DFT results

Task: estimate the r2SCAN with HSE06 band edges + a polaron self-interaction correction result for a Gd dopant on an Al site in monoclinic GaAl7N8 (Cm, monoclinic) (chemically ordered alloy, host site 2a with 4-fold N coordination, d_avg = 1.90 Å, in the growth limit that most favors the defect, μ_Gd = -2.37 eV and μ_Al = -1.98 eV vs. the elements) (remark: not converged with the cell's size; the guest's 4f shell is frozen; not checked against measurements).
Answer: formation energy with Fermi level at valence band top (charge +1) 1.80 eV